[r2SCAN] interstitial O₂ molecule in amorphous In-Ga-Zn oxide (In:Ga:Zn = 10:1:1), charge -2, as a peroxide ion, with O bonded to In at 2.16 Å, In at 2.25 Å, and O bonded to Ga at 1.95 Å, In at 2.29 Å (remark: a learned potential made the glass): O–O bond length = 1.465 angstrom, highest harmonic frequency from a partial Hessian of the defect atoms only = 892 cm⁻¹, avg. Bader charge per atom of that O = -0.70 e
[PBEsol + non-self-consistent spin-orbit coupling on rescaled r2SCAN geometries] PtSi (space group Pnma), free-standing 0.6 nm thick (001) film, 8 atomic layers, both faces Si-terminated and cut 0.66 Å above the next Pt layer, 300 K, current along [100] (remark: not checked against measurements): ballistic conductance per width G/W at -0.2 eV relative to the Fermi level = 3.68 G₀/nm, ballistic conductance per width G/W at -0.1 eV relative to the Fermi level = 3.25 G₀/nm, ballistic conductance per width G/W at +0.1 eV relative to the Fermi level = 3.56 G₀/nm, ballistic conductance per width G/W at +0.2 eV relative to the Fermi level = 3.42 G₀/nm
[transition-state theory on r2SCAN+rVV10 (no better than guessing on published processes)] bare Mo(110) vs. a-Ta₂O₅ (4.7 OH/nm²), initial uptake of MoO2Cl2 after the inhibitor butylphosphonic acid (100 Pa; a layer with a one-molecule gap in each cell wherever it stays), under 10 Pa of precursor (remark: this method missed its lab check on sticking probabilities; first steps on ideal surfaces, not a film's selectivity; one patch of a glass that a learned potential made; the slab has a lower form; this approach missed its lab check on selectivity): log10 of the Mo(110)/Ta₂O₅ uptake rate ratio at 250 °C = 3.5
[detailed balance with unit sticking on r2SCAN+rVV10//rev-vdW-DF2] CH₂CHCHCH₂ adsorbed on Si-terminated t-MoSi₂(112) (remark: the same calculation in rev-vdW-DF2 missed its lab check on binding energies): base-10 logarithm of the desorption rate constant in s⁻¹ at 200 °C = -7.3, base-10 logarithm of the desorption rate constant in s⁻¹ at 300 °C = -2.9, base-10 logarithm of the desorption rate constant in s⁻¹ at 400 °C = 0.2
[DD-r2SCAN] monoclinic HfO₂ (space group No. 14), F at the O position (F_O), 3-fold Hf-coordinated O site, mean distance 2.08 Å, total magnetic moment 0 μB for q = +1 and 1 μB for q = 0 (remark: from an extrapolated curve; such values missed their lab check): Franck–Condon energy EFC in final charge state 0, from the ground-state geometry of initial charge state +1 = 0.86 eV, Huang–Rhys factor in charge state 0, starting from the geometry of charge state +1 = 22
[HSE06 on r2SCAN geometries] Ge-doped InP (F-43m, 6.1×10²⁰ cm⁻³, 3.12% of P sites substituted), periodic dopant array, charge state q = 0, cell fixed to the undoped r2SCAN+rVV10 lattice, no SOC (remark: not checked against measurements): fraction of spectral weight remaining in the unfolded band at the Fermi surface (FS) = 69 %, projection of the band onto Ge atoms at the Fermi surface = 13 %, projected weight of the undoped band on the atom to be replaced, at the Fermi surface = 2.3 %
[RPBE on rescaled r2SCAN geometries] titanium silicide (TiSi) (space group No. 62), diffusion of interstitial N (remark: not checked against measurements): 3D migration energy barrier Em without zero-point correction = 1.40 eV, migration energy Em for three-dimensional diffusion including r2SCAN ZPE = 1.39 eV
[LAK on r2SCAN geometries] amorphous InGaZnO₄ generated with a cooling rate of 3 K/ps, Zn atom (bonded to 4 O; 3.31 Å from the defect) at an O vacancy holding one H (charge -1; as H on metal; the missing O was bonded to 1 In, 1 Ga and 2 Zn; nearest metals Zn at 1.6 Å, Zn at 1.9 Å, Ga at 2.2 Å, In at 2.6 Å and Ga at 3.0 Å) (remark: such values missed their lab check; a learned potential made the glass; metals trap two of the electrons, and in HSE06 such forms are almost never as stable as charge +1; the sign means little, as η is near 1): C_Q(⁶⁷Zn) = 25.5 MHz
[PBE0-D3(BJ)] the gas-phase reaction AlMeCl2(thf) → AlMeCl2 + THF, thf: tetrahydrofuran: interatomic distance from aluminum to the oxygen atom of the leaving ligand in the reactant = 1.919 angstrom, total Wiberg-Mayer bond index to the leaving ligand = 0.37, relaxed force constant of the bond that breaks = 134 N/m, Bader charge of the leaving ligand in the reactant = 0.01 e, electronic dissociation energy to frozen fragments = 170 kJ/mol
[r2SCAN] NiAl intermetallic (space group No. 221), interstitial S (Sᵢ), in equilibrium with S₂ at 1 bar, compound phases excluded (remark: not checked against measurements): log₁₀ solubility of S (S/host atomic ratio) at 100 °C = -53.7, log₁₀ solubility of S (S/host atomic ratio) at 400 °C = -31.6, log₁₀ solubility of S (S/host atomic ratio) at 800 °C = -21.3
[RPBE-D3//r2SCAN+rVV10] octafluorocyclobutane adsorbed on dried amorphous SiO2, with strained, exposed Si and 1.4 free OH per nm², not dissociated, surface concentration 0.69E14 cm-2 (remark: the same calculation in r2SCAN+rVV10 missed its lab check; one small patch, and a learned potential made the glass; the surface is metastable, as it has a lower form): adsorption energy E_ads (negative = exothermic) = -0.18 eV
[HSE06//r2SCAN+rVV10] single Co adatom on clean AlN(101̄0) (remark: the same calculation in r2SCAN+rVV10 missed its lab check on barriers; functionals disagree on its spin): ΔE_hop, easy direction = 0.485 eV, adatom migration barrier for hopping in the second most favourable direction = 1.324 eV
[rev-vdW-DF2] BN(C(CH3)(NCH3))(CH3) adsorbed on Cu(111): net QTAIM charge on the adsorbate = -0.03 e, ΔΦ (after minus before adsorption) at one adsorbate per 0.9 nm² = -1.77 eV, largest harmonic frequency of the adsorbed species = 3080 cm⁻¹
[ωB97M-V//ωB97X-D3(BJ)] gas-phase dissociation W(OMe)4⁺ → W(OMe)3 + OCH3⁺ (rearranged) (remark: not checked against measurements): dissociation energy D_0 = 5.09 eV
[r2SCAN+rVV10] Cl-covered TiN(100) at a coverage of 8.4 Cl atoms/nm², starting from the clean surface, removal of one surface atom as TiCl(g), surface unit cell of 0.71 nm² (remark: not checked against measurements; an upper bound): lowest-energy removal cost among the sites examined, any ligands taken off the surface = 7.09 eV
[LAK on r2SCAN geometries] a-In–Ga–Zn–O with cation ratio In:Ga:Zn = 2:1:2, O atom (bonded to 1 In and 2 Zn; 3.18 Å from the defect) at an O vacancy (charge 0; the missing O was bonded to 2 In and 2 Zn; nearest metals Zn at 1.8 Å, In at 1.9 Å, Zn at 2.2 Å, In at 2.5 Å and In at 2.9 Å) (remark: such values missed their lab check; a learned potential made the glass; it may ionize in a larger cell): C_Q(¹⁷O) = 2.24 MHz
[ωB97M-V without VV10//ωB97X-D3(BJ)] gaseous Hf(MeCp), name: (methylcyclopentadienyl)hafnium (remark: not checked against measurements): static electronic polarizability (αxx + αyy + αzz)/3 = 22.9 Å3
[RPBE//rev-vdW-DF2] reaction Mo(CH2CHCH2)Cp(CO)2* → MoCp(CO)2* + CH2CHCH2* on Mo(110) precovered with 4.6 H per nm², 1.75 nm² surface supercell (remark: only an estimate, as no saddle converged): TS energy vs. gas-phase reactant = -2.12 eV
[r2SCAN+rVV10] BH3 adsorbed on Si(100)-(2×1), with one OH and one H on each dimer, and every OH on the same side of the row, coverage 0.85 per nm², intact (remark: not checked against measurements): adsorption energy E_ads, with ½ E(B₂H₆) as the adsorbate reference = -0.09 eV
[RPBE//rev-vdW-DF2] cleavage of hydrogen from surface-bound N(CH₃)₂, with CH₃NCH₂ and H both staying adsorbed, on NiSi₂(111) terminated by silicon (remark: not checked against measurements): reaction energy for separately adsorbed reactants and products = 0.62 eV
[r2SCAN+rVV10] bare (0001) face of ruthenium, TiCl4 adsorbed on a full inhibitor layer of aniline (bound by aniline → C6H6N* + ½ H2; 1.9 per nm²), less one molecule per cell,, 1.57 nm² surface unit cell (remark: not checked against measurements): molecular ΔE_ads (negative for binding) = -3.43 eV
[ωB97M(2)//PBE0-D3(BJ)] gas-phase reaction Co(EtCp)2 + H2 → Co(EtCp)H + EtCpH (remark: not checked against measurements; the saddle lies below the separated products; a ground state's spin is unsure; the products need a change of spin; oxidative addition wasn't searched): single-step enthalpy of the transition state relative to separated reactants at 298 K = 173.0 kJ/mol
[ωB97M-V/SMD//B3LYP-D4 with 12 explicit outer waters] [Ru(NH₂OH)(H₂O)₅]³⁺ + NH₂OH ⇌ [Ru(NH₂OH)₂(H₂O)₄]³⁺ + H₂O in water, ligand, in any protonation state: hydroxylamine (remark: this method missed its lab check; the method's mean absolute error on like measurements is 1.8 log units): log10 of the complex formation constant at 25 °C = 7.0, standard Gibbs free energy change for the reaction at 25 °C = -40.0 kJ/mol
[HSE06//r2SCAN+rVV10] hydroxylated wz-ZnO(0001) with a bridging OH density of 5.6 nm⁻², after HCl adsorption to 3.7 nm⁻², surface unit cell of 1.08 nm² (remark: a rebuilt layer, which a real surface needn't reach; the polar slab has an unscreened field): modification-induced vacuum level shift, measured against the potential deep inside the slab = 2.51 eV
[harmonic transition-state theory on rev-vdW-DF2] dissociation of adsorbed RhCl(CO)₂ into adsorbed Rh(CO)₂ and Cl on NH-precovered Rh(111) (6.0 NH per nm²), 1.01 nm² surface supercell (remark: this method missed its lab check on clean surfaces' barriers; the layer rearranges into a higher form than its reference, and a lower one may exist; the barrier may be too high, as the path starts above the reactants' lowest state; the saddle has no imaginary mode on a rigid slab; may be too fast, as any rise to the separated fragments isn't counted): log10 of the forward rate coefficient in s⁻¹ at 200 °C = 6.2, log10 of the forward rate coefficient in s⁻¹ at 300 °C = 7.5, log10 of the forward rate coefficient in s⁻¹ at 400 °C = 8.4
[ωB97M-V//ωB97X-D3(BJ)] the gas-phase dissociation SiH2(SMe)⁺ → SiH2⁺ + SMe (remark: not checked against measurements): dissociation energy D_0 = 4.79 eV
[r2SCAN] a-In–Ga–Zn–O with cation ratio In:Ga:Zn = 2:1:1, O atom (bonded to 1 In and 2 Ga; 2.60 Å from the defect) at an O vacancy holding one H (charge -1; as H on metal; the missing O was bonded to 1 In, 1 Ga and 1 Zn; nearest metals In at 2.2 Å, In at 2.6 Å, Ga at 3.3 Å, Zn at 3.6 Å and Ga at 3.8 Å) (remark: not checked against measurements; a learned potential made the glass; it may ionize in a larger cell; metals trap two of the electrons, and in HSE06 such forms are almost never as stable as charge +1; includes a lasting rearrangement of the glass; without the cell's charged background, about 0.2 eV higher per unit of positive charge; with the core hole its sign may differ): initial-state chemical shift of the O 1s binding energy from its mean in the defect-free film = -0.37 eV, O 1s binding energy shift in the initial-state approximation, relative to the same atom without the defect = -0.67 eV
[transition-state theory on ωB97M-V//r2SCAN+rVV10 (no better than guessing on published processes)] (2×1)-reconstructed Si(100) with each dimer atom capped by a single H compared with amorphous SiO₂ bearing 4.1 OH/nm², initial uptake of tricarbonyl(trimethylenemethane)ruthenium after the inhibitor (dimethylamino)trimethylsilane (100 Pa; a full layer wherever it stays), under 10 Pa of precursor (remark: r2SCAN+rVV10 missed its lab check on sticking probabilities; first steps on ideal surfaces, not a film's selectivity; one patch of a glass that a learned potential made; the limits are for a further step that takes 1 s or no time; the reference surface relaxed to a lower form; the slab has a lower form; this approach missed its lab check on selectivity; uptake on H-terminated Si is rough; uptake on SiO2 is rough): lower bound on log10 of the ratio of the uptake rate on H-terminated Si to that on SiO₂ at 150 °C = 14.4, lower bound on log10 of the ratio of the uptake rate on H-terminated Si to that on SiO₂ at 250 °C = 12.1, upper limit of the log10 uptake rate ratio, H-terminated Si vs. SiO₂, at 150 °C = 16.2, upper limit of the log10 uptake rate ratio, H-terminated Si vs. SiO₂, at 250 °C = 13.6
[ωB97M-V//ωB97X-D3(BJ)] gaseous Ir(acac), name: (acetylacetonato)iridium (remark: not checked against measurements): IP_vert = 6.77 eV, adiabatic ionization energy = 6.74 eV, E(neutral) − E(anion) with both at the neutral equilibrium geometry = 0.17 eV
[r2SCAN-D4//ωB97X-D3(BJ)] gas-phase dissociative ionization e⁻ + ZrMe(OMe) → Zr(OMe) + CH3⁺ + 2 e⁻ (remark: not checked against measurements; a ground state's spin is unsure): minimum energy thermochemically required for the reaction at 0 K = 13.01 eV
[r2SCAN+rVV10] chlorine-covered silicon (001) 2×1 surface, reaction H(g) + Cl* → HCl(g) (abstraction by a radical) at a surface Ge atom next to Ge, surface cell area 2.36 nm²: transition-state interatomic distance of the H–Cl bond made in the reaction = 1.94 angstrom, TS bond length of the Ge–Cl bond that is cleaved = 2.22 angstrom, lower bound on the imaginary frequency of the transition state = 428 cm⁻¹
[HSE06+rVV10 on r2SCAN+rVV10 geometries] single Au atom on Se-deficient freestanding monolayer InSe, one Se atom removed from the top surface (remark: not checked against measurements): Ea for penetration of the sheet from above, from the landing site = 2.15 eV, through-layer migration barrier for an atom landing on the lower face, relative to its landing site = 0.08 eV